DFT results

Formula; Space group; Theory; Result
Rb2CdZn4As4; Cmcm; r²SCAN; "density 5.53 g/cm³; energy above competing phases 0 meV/atom; cohesive energy 2.25 eV/atom"
rhombohedral Hf2BeC2; R3m; r²SCAN; formation energy -0.81 eV/atom
cubic Co4Zn9; I-43m; r²SCAN; "shear modulus 55 GPa; Young's modulus 142 GPa"
cubic Y5Bi3O12; I2_13; r²SCAN; bulk modulus 133 GPa
ZnGa2SiAs4; I-4; HSE06; theoretical least direct gap 1.39 eV
CuZn2GaSe4; I-4; DD-r2SCANH with spin-orbit coupling; excess of the least direct gap over the band gap by DD-r2SCANH 0.00 eV
Si16BC14N; Pmm2; an optimally tuned hybrid; theoretical band gap 1.88 eV
cubic Li2CdAl(111) slab; F-43m; r²SCAN; surface energy 0.70 J/m2